{"formula": "fully strained AlAs epilayer on GaAs(001)", "case": "Ga atom (bonded to 4 As at 2.46 Å; 7.8 Å into the GaAs from the interface) in a stack", "xc": "r2SCAN ΔSCF on HSE06 geometries", "remark": "atoms' shifts narrowly missed their lab check; one small model of the interface", "EB − ⟨EB⟩ for Ga 2p (average taken inside the GaAs) [eV]": 0.00}
{"formula": "ZrHfO4", "sg": "Pc, #7", "case": "complex formed by substitutional C on the O site and substitutional Ga on the Hf site, polar orthorhombic phase, Hf and Zr in alternate (001) planes, charge -3, on the O site with 2 Hf at 2.12 to 2.24 Å and 2 Zr at 2.15 to 2.26 Å, atom: Ga with 1 C at 1.94 Å and 4 O at 1.94 to 2.44 Å, part of the defect", "xc": "HSE06 ΔSCF on r2SCAN geometries", "remark": "such values missed their lab check, which had only other elements", "Ga 2p core-level shift with respect to Ga_Hf in the -1 charge state [eV]": -1.13}
{"formula": "amorphous Ga-Zn oxide (Ga:Zn = 1:1)", "case": "Ga atom (with a share of the trapped electrons; neighbours O at 1.82, 1.90 and 2.00 Å; nearest metal Zn at 2.39 Å; 1.39 Å from the defect) at an O vacancy (charge 0; the missing O was bonded to 2 Ga and 1 Zn; nearest metals Ga at 1.4 Å, Zn at 1.8 Å, Ga at 2.0 Å, Zn at 3.1 Å and Zn at 3.2 Å)", "xc": "HSE06 ΔSCF on r2SCAN geometries", "remark": "not checked against measurements; a learned potential made the glass", "Ga 2p chemical shift in binding energy, referenced to the average of all Ga sites in the defect-free film [eV]": -0.77}
{"formula": "non-crystalline In–Ga–Zn oxide with [In]:[Ga]:[Zn] = 2:1:1", "case": "Ga atom (with a share of the trapped electrons; neighbours O at 1.89, 1.94 and 2.01 Å; nearest metal Zn at 2.47 Å; 1.8 Å from the defect) at an O vacancy holding one H (charge -1; as H on metal; the missing O was bonded to 1 In, 1 Ga and 1 Zn; nearest metals Zn at 1.5 Å, Ga at 1.8 Å, In at 2.0 Å, Ga at 2.7 Å and Zn at 3.5 Å)", "xc": "r2SCAN ΔSCF", "remark": "not checked against measurements; a learned potential made the glass; the structure isn't a minimum in HSE06; it may ionize in a larger cell; metals trap two of the electrons, and in HSE06 such forms are almost never as stable as charge +1; without the cell's charged background, about 0.2 eV higher per unit of positive charge", "Ga 2p chemical shift in binding energy, referenced to the average of all Ga sites in the defect-free film [eV]": -0.40}
{"formula": "amorphous Ga2O3", "case": "Ga atom (with a share of the trapped electrons; neighbours O at 1.93, 1.99, 2.00 and 2.01 Å; nearest metal Ga at 2.54 Å; 2.54 Å from the defect) at interstitial H (charge -1; as a hydroxyl; nearest metals Ga at 2.4 Å, Ga at 2.5 Å, Ga at 2.7 Å, Ga at 2.7 Å and Ga at 2.8 Å)", "xc": "r2SCAN ΔSCF", "remark": "not checked against measurements; a learned potential made the glass; metals trap two of the electrons; without the cell's charged background, about 0.2 eV higher per unit of positive charge", "Ga 2p chemical shift in binding energy, referenced to the average of all Ga sites in the defect-free film [eV]": -0.50}
{"formula": "non-crystalline In–Ga–Zn oxide with [In]:[Ga]:[Zn] = 1:2:1", "case": "Ga atom (with a share of the trapped electrons; neighbours O at 1.85, 1.85 and 1.95 Å; nearest metal In at 2.71 Å; 2.54 Å from the defect) at an O vacancy holding one H (charge -1; as H on metal; the missing O was bonded to 1 In and 2 Ga; nearest metals Ga at 1.9 Å, In at 2.0 Å, Ga at 2.5 Å, Zn at 2.7 Å and In at 3.1 Å)", "xc": "HSE06 ΔSCF on r2SCAN geometries", "remark": "not checked against measurements; a learned potential made the glass; metals trap two of the electrons, and in HSE06 such forms are almost never as stable as charge +1; includes a lasting rearrangement of the glass; without the cell's charged background, about 0.2 eV higher per unit of positive charge", "Ga 2p chemical shift in binding energy, referenced to the average of all Ga sites in the defect-free film [eV]": -0.73}
{"formula": "non-crystalline Ga-Zn oxide of metal composition Ga:Zn = 2:1", "case": "metal atom (of those within 4 Å) whose 1s level changes most at interstitial H (charge +1)", "xc": "LAK ΔSCF on r2SCAN geometries", "remark": "not checked against measurements; a learned potential made the glass; without the cell's charged background, about 0.2 eV higher per unit of positive charge; some sites include a lasting rearrangement of the glass", "Ga 2p BE shift vs. the defect-free film's Ga mean (average of 19 Ga sites) [eV]": 0.21, "Ga 2p BE shift vs. the defect-free film's Ga mean (lowest of 19 Ga sites) [eV]": -0.47, "Ga 2p core-level binding energy shift relative to the Ga average in the defect-free film (maximum over 19 sites where the atom is Ga) [eV]": 0.75, "ΔEB(Ga 2p) relative to the Ga average in the defect-free film (mean of the 14 sites coordinated to 4 O) [eV]": 0.25, "ΔEB(Ga 2p) relative to the Ga average in the defect-free film (mean of the 4 sites coordinated to 5 O) [eV]": 0.26, "Zn 2p BE shift vs. the defect-free film's Zn mean (average of 13 Zn sites) [eV]": 0.25}
{"formula": "amorphous In-Ga oxide (In:Ga = 2:1)", "case": "Ga atom (neighbours O at 1.83, 1.86, 1.86, 2.02 and 2.34 Å; nearest metal In at 3.11 Å; 3.08 Å from the defect) at interstitial H (charge +1; as a hydroxyl; nearest metals Ga at 2.4 Å, In at 2.6 Å, Ga at 2.8 Å, Ga at 2.9 Å and In at 3.0 Å)", "xc": "HSE06 ΔSCF on r2SCAN geometries", "remark": "not checked against measurements; a learned potential made the glass; without the cell's charged background, about 0.2 eV higher per unit of positive charge", "Ga 2p chemical shift in binding energy, referenced to the average of all Ga sites in the defect-free film [eV]": 0.22}
{"formula": "non-crystalline Ga-Zn oxide of metal composition Ga:Zn = 5:1", "case": "Ga atom (neighbours O at 1.85, 1.86 and 1.88 Å; H at 1.55 Å; nearest metal Zn at 2.98 Å; 1.55 Å from the defect) at interstitial H (charge -1; as H on metal; nearest metals Ga at 1.5 Å, Zn at 2.0 Å, Ga at 3.0 Å, Ga at 3.3 Å and Ga at 3.3 Å)", "xc": "LAK ΔSCF on r2SCAN geometries", "remark": "not checked against measurements; a learned potential made the glass; usually not the lowest form at this charge; includes a lasting rearrangement of the glass; without the cell's charged background, about 0.2 eV higher per unit of positive charge", "Ga 2p chemical shift in binding energy, referenced to the average of all Ga sites in the defect-free film [eV]": -0.07}
{"formula": "non-crystalline In–Ga–Zn oxide with [In]:[Ga]:[Zn] = 3:2:1", "case": "Ga atom (with a share of the trapped electrons; neighbours O at 1.84, 1.91 and 1.96 Å; nearest metal Ga at 2.54 Å; 3.81 Å from the defect) at an O vacancy holding one H (charge -1; as H on metal; the missing O was bonded to 2 In and 2 Ga; nearest metals Ga at 1.7 Å, Ga at 1.9 Å, In at 2.9 Å, In at 3.4 Å and In at 3.4 Å)", "xc": "HSE06 ΔSCF on r2SCAN geometries", "remark": "not checked against measurements; a learned potential made the glass; it may ionize in a larger cell; metals trap two of the electrons, and in HSE06 such forms are almost never as stable as charge +1; includes a lasting rearrangement of the glass; without the cell's charged background, about 0.2 eV higher per unit of positive charge", "Ga 2p chemical shift in binding energy, referenced to the average of all Ga sites in the defect-free film [eV]": -0.52}
{"formula": "non-crystalline In-Ga oxide of metal composition In:Ga = 1:5", "case": "Ga atom (with a share of the trapped electrons; neighbours O at 1.89, 2.00 and 2.04 Å; nearest metal Ga at 2.83 Å; 1.51 Å from the defect) at an O vacancy (charge 0; the missing O was bonded to 4 Ga; nearest metals Ga at 1.5 Å, Ga at 2.0 Å, Ga at 2.3 Å, Ga at 2.4 Å and Ga at 3.3 Å)", "xc": "LAK ΔSCF on r2SCAN geometries", "remark": "not checked against measurements; a learned potential made the glass", "Ga 2p chemical shift in binding energy, referenced to the average of all Ga sites in the defect-free film [eV]": -0.75}
{"formula": "amorphous Al2O3/amorphous InGaZnO4 heterostructure", "case": "Ga atom (bonded to 4 O at 1.80 to 1.94 Å; bonded to the added O; 5.4 Å into the amorphous InGaZnO4 from the interface) at interstitial O (charge 0; 5.3 Å into the amorphous InGaZnO4 from the interface) in a stack", "xc": "r2SCAN ΔSCF on HSE06 geometries", "remark": "atoms' shifts narrowly missed their lab check; one small model of the interface; includes a wider rearrangement of the stack", "defect-induced shift in the Ga 2p binding energy of the same atom [eV]": 0.13}
{"formula": "non-crystalline In-Ga oxide of metal composition In:Ga = 1:2", "case": "Ga atom (neighbours O at 1.83, 1.98, 2.10 and 2.21 Å; H at 1.56 Å; nearest metal Ga at 2.95 Å; 1.56 Å from the defect) at an O vacancy holding two H (charge 0; as two H on metals; the missing O was bonded to 3 Ga; nearest metals Ga at 1.9 Å, Ga at 2.3 Å, Ga at 2.4 Å, Ga at 2.9 Å and Ga at 3.0 Å)", "xc": "r2SCAN ΔSCF", "remark": "not checked against measurements; a learned potential made the glass", "Ga 2p chemical shift in binding energy, referenced to the average of all Ga sites in the defect-free film [eV]": -0.21}
{"formula": "non-crystalline In-Ga oxide of metal composition In:Ga = 1:1", "case": "Ga atom (with a share of the trapped electrons; neighbours O at 1.91, 1.95 and 2.02 Å; nearest metal In at 2.67 Å; 4.46 Å from the defect) at interstitial H (charge -1; as a hydroxyl; nearest metals Ga at 2.3 Å, Ga at 2.5 Å, In at 2.5 Å, In at 3.2 Å and In at 3.2 Å)", "xc": "r2SCAN ΔSCF", "remark": "not checked against measurements; a learned potential made the glass; metals trap two of the electrons, and in HSE06 such forms are almost never as stable as charge +1; includes a lasting rearrangement of the glass; without the cell's charged background, about 0.2 eV higher per unit of positive charge", "Ga 2p chemical shift in binding energy, referenced to the average of all Ga sites in the defect-free film [eV]": -0.48}
{"formula": "non-crystalline In–Ga–Zn oxide with [In]:[Ga]:[Zn] = 1:3:6", "case": "Ga atom (neighbours O at 1.82, 1.84, 1.85 and 1.91 Å; nearest metal Ga at 3.02 Å), defect-free, melt-quenched sample 8", "xc": "r2SCAN ΔSCF", "remark": "not checked against measurements; a learned potential made the glass", "Ga 2p chemical shift in binding energy, referenced to the average of all Ga sites in the defect-free film [eV]": 0.02}
{"formula": "non-crystalline In–Ga–Zn oxide with [In]:[Ga]:[Zn] = 10:1:1", "case": "Ga atom (neighbours O at 1.80, 1.83 and 1.87 Å; H at 1.64 Å; nearest metal Zn at 3.12 Å; 1.64 Å from the defect) at an O vacancy holding one H (charge +1; as H on metal; the missing O was bonded to 3 In and 1 Ga; nearest metals Ga at 1.9 Å, In at 2.3 Å, In at 2.5 Å, In at 2.8 Å and In at 3.5 Å)", "xc": "r2SCAN ΔSCF", "remark": "not checked against measurements; a learned potential made the glass; without the cell's charged background, about 0.2 eV higher per unit of positive charge", "Ga 2p chemical shift in binding energy, referenced to the average of all Ga sites in the defect-free film [eV]": 0.30}
{"formula": "amorphous phase of InGaZnO4 (3 K/ps quench)", "case": "Ga atom (with a share of the trapped electrons; neighbours O at 1.91, 1.93 and 1.97 Å; nearest metal Zn at 2.42 Å; 3.77 Å from the defect) at interstitial H (charge -1; as a hydroxyl; nearest metals Zn at 2.5 Å, In at 2.6 Å, In at 2.7 Å, In at 2.7 Å and In at 2.7 Å)", "xc": "HSE06 ΔSCF on r2SCAN geometries", "remark": "not checked against measurements; a learned potential made the glass; metals trap two of the electrons, and in HSE06 such forms are almost never as stable as charge +1; includes a lasting rearrangement of the glass; without the cell's charged background, about 0.2 eV higher per unit of positive charge", "Ga 2p chemical shift in binding energy, referenced to the average of all Ga sites in the defect-free film [eV]": -0.64}
{"formula": "non-crystalline In–Ga–Zn oxide with [In]:[Ga]:[Zn] = 1:1:2", "case": "Ga atom (neighbours O at 1.86, 1.86, 1.86 and 1.97 Å; nearest metal Ga at 2.83 Å; 3.33 Å from the defect) at an O vacancy (charge +2; the missing O was bonded to 1 Ga and 3 Zn; nearest metals Zn at 1.7 Å, Zn at 2.4 Å, Ga at 2.4 Å, Zn at 3.0 Å and Ga at 3.3 Å)", "xc": "HSE06 ΔSCF on r2SCAN geometries", "remark": "not checked against measurements; a learned potential made the glass; includes a lasting rearrangement of the glass; without the cell's charged background, about 0.2 eV higher per unit of positive charge", "Ga 2p chemical shift in binding energy, referenced to the average of all Ga sites in the defect-free film [eV]": 0.56}
{"formula": "fully strained Al0.25Ga0.75N epilayer on GaN(0001)", "case": "Ga atom (bonded to 3 N at 1.86 to 1.87 Å; 2.4 Å from the defect's centre; 0.8 Å into the GaN from the interface at the Ga face (0001) of GaN) at an N vacancy (charge +3; 1.6 Å into the GaN from the interface at the Ga face (0001) of GaN) in a stack", "xc": "HSE06 ΔSCF", "remark": "atoms' shifts narrowly missed their lab check; one small model of the interface; the alloy is an ordered stand-in", "defect-induced shift in the Ga 2p binding energy of the same atom [eV]": 1.96}
{"formula": "non-crystalline In–Ga–Zn oxide with [In]:[Ga]:[Zn] = 4:1:1", "case": "Ga atom (neighbours O at 1.84, 1.85 and 1.87 Å; H at 1.59 Å; nearest metal Ga at 3.27 Å; 1.59 Å from the defect) at an O vacancy holding one H (charge +1; as H on metal; the missing O was bonded to 2 In and 1 Ga; nearest metals Ga at 1.7 Å, In at 2.4 Å, In at 2.6 Å, In at 3.3 Å and In at 3.6 Å)", "xc": "HSE06 ΔSCF on r2SCAN geometries", "remark": "not checked against measurements; a learned potential made the glass; without the cell's charged background, about 0.2 eV higher per unit of positive charge", "Ga 2p chemical shift in binding energy, referenced to the average of all Ga sites in the defect-free film [eV]": 0.07}
{"formula": "amorphous In-Ga-Zn oxide (In:Ga:Zn = 3:1:2)", "case": "Ga atom (with a share of the trapped electrons; neighbours O at 1.92, 1.94 and 2.05 Å; nearest metal In at 2.87 Å; 2.45 Å from the defect) at interstitial H (charge -1; as a hydroxyl; nearest metals Ga at 2.4 Å, Ga at 2.5 Å, In at 2.6 Å, In at 2.7 Å and Zn at 3.2 Å)", "xc": "HSE06 ΔSCF on r2SCAN geometries", "remark": "not checked against measurements; a learned potential made the glass; it may ionize in a larger cell; metals trap two of the electrons, and in HSE06 such forms are almost never as stable as charge +1; without the cell's charged background, about 0.2 eV higher per unit of positive charge", "Ga 2p chemical shift in binding energy, referenced to the average of all Ga sites in the defect-free film [eV]": -0.67}
{"formula": "Al2O3/Al0.25Ga0.75N(0001) interface", "case": "Ga atom (bonded to 1 O at 1.93 Å and 3 N at 1.94 to 1.95 Å; bonded to the added O; 1.6 Å into the Al0.25Ga0.75N from the interface at the N face (000-1) of Al0.25Ga0.75N) at an N dangling bond (backed by three Ga) with O in place of the N (charge 0; 1.2 Å into the Al0.25Ga0.75N from the interface at the N face (000-1) of Al0.25Ga0.75N) in a stack", "xc": "r2SCAN ΔSCF on HSE06 geometries", "remark": "atoms' shifts narrowly missed their lab check; one small model of the interface; the glass has partly ordered", "Ga 2p binding energy shift referenced to the average in the interior of defect-free Al0.25Ga0.75N [eV]": 0.34}
{"formula": "amorphous Ga-Zn oxide (Ga:Zn = 1:2)", "case": "Ga atom (neighbours O at 1.80, 1.87, 1.89 and 1.89 Å; nearest metal Zn at 2.96 Å; 3.85 Å from the defect) at interstitial H (charge +1; as a hydroxyl; nearest metals Zn at 2.4 Å, Zn at 2.5 Å, Ga at 2.6 Å, Zn at 2.7 Å and Ga at 3.4 Å)", "xc": "HSE06 ΔSCF on r2SCAN geometries", "remark": "not checked against measurements; a learned potential made the glass; includes a lasting rearrangement of the glass; without the cell's charged background, about 0.2 eV higher per unit of positive charge", "Ga 2p chemical shift in binding energy, referenced to the average of all Ga sites in the defect-free film [eV]": -0.04}
{"formula": "amorphous HfO2/amorphous InGaZnO4 heterostructure", "case": "Ga atom (bonded to 5 O at 1.85 to 2.20 Å; 3.3 Å from the defect's centre; 4.1 Å into the amorphous InGaZnO4 from the interface) at interstitial H (charge +1; 6.8 Å into the amorphous InGaZnO4 from the interface) in a stack", "xc": "PBEsol ΔSCF on HSE06 geometries", "remark": "atoms' shifts narrowly missed their lab check; one small model of the interface", "defect-induced shift in the Ga 2p binding energy of the same atom [eV]": 0.44, "Ga 2p ΔBE, initial-state part (with defect minus without, same atom) [eV]": 0.41, "final-state term of ΔEB(Ga 2p) relative to the same atom in the defect-free model [eV]": 0.03}
{"formula": "non-crystalline In–Ga–Zn oxide with [In]:[Ga]:[Zn] = 1:4:1", "case": "Ga atom (neighbours O at 1.81, 1.82, 1.86 and 1.89 Å; nearest metal Zn at 2.92 Å; 2.44 Å from the defect) at interstitial H (charge +1; as a hydroxyl; nearest metals Ga at 2.4 Å, In at 2.7 Å, Ga at 3.0 Å, Zn at 3.1 Å and Ga at 3.4 Å)", "xc": "r2SCAN ΔSCF", "remark": "not checked against measurements; a learned potential made the glass; without the cell's charged background, about 0.2 eV higher per unit of positive charge", "Ga 2p chemical shift in binding energy, referenced to the average of all Ga sites in the defect-free film [eV]": 0.09}
{"formula": "Si3N4 on the polar faces of Al0.25Ga0.75N", "case": "Ga atom (bonded to 3 N at 1.88 to 1.89 Å; 2.3 Å from the defect's centre; 1.1 Å into the Al0.25Ga0.75N from the interface at the metal face (0001) of Al0.25Ga0.75N) at an N vacancy (charge +3; 1.2 Å into the amorphous Si3N4 from the interface at the metal face (0001) of Al0.25Ga0.75N) in a stack", "xc": "PBEsol ΔSCF on HSE06 geometries", "remark": "atoms' shifts narrowly missed their lab check; one small model of the interface", "Ga 2p binding energy shift referenced to the average in the interior of defect-free Al0.25Ga0.75N [eV]": 1.60, "initial-state Ga 2p CLS vs. the mean line of the defect-free Al0.25Ga0.75N interior [eV]": 1.71, "screening contribution to the Ga 2p core-level shift, referenced to the average inside the Al0.25Ga0.75N without the defect [eV]": -0.11}
{"formula": "non-crystalline In–Ga–Zn oxide with [In]:[Ga]:[Zn] = 2:3:1", "case": "Ga atom (with a share of the trapped electrons; neighbours O at 1.87, 1.89 and 1.91 Å; nearest metal In at 2.62 Å; 1.72 Å from the defect) at an O vacancy holding one H (charge -1; as H on metal; the missing O was bonded to 1 In and 2 Ga; nearest metals Ga at 1.7 Å, In at 1.8 Å, Ga at 2.1 Å, Ga at 3.0 Å and Ga at 3.5 Å)", "xc": "HSE06 ΔSCF on r2SCAN geometries", "remark": "not checked against measurements; a learned potential made the glass; the structure isn't a minimum in HSE06; metals trap two of the electrons, and in HSE06 such forms are almost never as stable as charge +1; includes a lasting rearrangement of the glass; without the cell's charged background, about 0.2 eV higher per unit of positive charge", "Ga 2p chemical shift in binding energy, referenced to the average of all Ga sites in the defect-free film [eV]": -0.44}
{"formula": "Al2O3 on cation-terminated In0.5Ga0.5As(001)", "case": "Ga atom (bonded to 2 O at 1.85 to 1.88 Å and 2 As at 2.43 to 2.44 Å; 1.9 Å from the defect's centre; 1.0 Å into the In0.5Ga0.5As from the interface) at an O vacancy (charge 0; at the interface) in a stack", "xc": "r2SCAN ΔSCF on HSE06 geometries", "remark": "atoms' shifts narrowly missed their lab check; one small model of the interface; the alloy is an ordered stand-in; includes a wider rearrangement of the stack; its carriers may lie in a trap of the stack's own; atoms move off their sites", "Ga 2p binding energy shift referenced to the average in the interior of defect-free In0.5Ga0.5As [eV]": -0.60}
{"formula": "amorphous SiO2/amorphous InGaZnO4 heterostructure", "case": "Ga atom (bonded to 4 O at 1.82 to 1.95 Å; 3.2 Å from the defect's centre; 3.3 Å into the amorphous InGaZnO4 from the interface) at an O vacancy with 2 N in place of 2 O beside it (charge +2; 1.1 Å into the amorphous InGaZnO4 from the interface) in a stack", "xc": "HSE06 ΔSCF", "remark": "atoms' shifts narrowly missed their lab check; one small model of the interface; includes a wider rearrangement of the stack; an unsure alignment", "defect-induced shift in the Ga 2p binding energy of the same atom [eV]": 0.87}
{"formula": "GaN with SiO2 films on its polar faces", "case": "Ga atom (bonded to 3 N at 1.86 Å; 2.4 Å from the defect's centre; 3.2 Å into the GaN from the interface at the Ga face (0001) of GaN) at an N vacancy (charge +3; 3.9 Å into the GaN from the interface at the Ga face (0001) of GaN) in a stack", "xc": "r2SCAN ΔSCF on HSE06 geometries", "remark": "atoms' shifts narrowly missed their lab check; one small model of the interface; an unsure alignment; a final state kept from drawing electrons into an empty level", "Ga 2p binding energy shift referenced to the average in the interior of defect-free GaN [eV]": 1.81}
{"formula": "Si3N4 on the polar faces of GaN", "case": "Ga atom (bonded to 4 N at 1.84 to 1.96 Å; 1.8 Å from the defect's centre; 1.5 Å into the GaN from the interface at the N face (000-1) of GaN) at an N dangling bond (backed by three Ga) (charge -1; 0.9 Å into the GaN from the interface at the N face (000-1) of GaN) in a stack", "xc": "PBEsol ΔSCF on HSE06 geometries", "remark": "atoms' shifts narrowly missed their lab check; one small model of the interface", "defect-induced shift in the Ga 2p binding energy of the same atom [eV]": -0.90, "Ga 2p ΔBE, initial-state part (with defect minus without, same atom) [eV]": -0.86, "final-state term of ΔEB(Ga 2p) relative to the same atom in the defect-free model [eV]": -0.04}
{"formula": "Al2O3/GaN(0001) interface", "case": "Ga atom (bonded to 2 O at 1.84 to 1.97 Å and 2 N at 1.94 to 1.95 Å; 2.1 Å from the defect's centre; 0.3 Å into the GaN from the interface at the Ga face (0001) of GaN) at interstitial H (charge +1; 1.3 Å into the GaN from the interface at the Ga face (0001) of GaN) in a stack", "xc": "r2SCAN ΔSCF on HSE06 geometries", "remark": "atoms' shifts narrowly missed their lab check; one small model of the interface; the glass has partly ordered", "Ga 2p binding energy shift referenced to the average in the interior of defect-free GaN [eV]": 1.20}